[r2SCAN+rVV10] one Cd atom on free-standing monolayer h-BN with a four-atom hole (one B and its three neighbours), where it lands (remark: this method missed its lab check): perpendicular distance from the mid-plane of the sheet = 2.57 angstrom